DFT results

At the PET-OMAD-S (machine-learned potential) level, cubic Pb<sub>6</sub>Ir<sub>7</sub>Y<sub>4</sub> (Im-3m, #229) shows a formation energy of -0.3 eV/atom.
At the hybrid DFT (HSE06) level, hexagonal CoPtBa<sub>2</sub>Sb<sub>2</sub> (P-6m2, #187) shows a density of states within about 0.2 eV of the Fermi level of 0.201 states/eV per atom, a spin polarisation near the Fermi level of -19.85 % and a largest spin moment on one atom of 2.167 μB.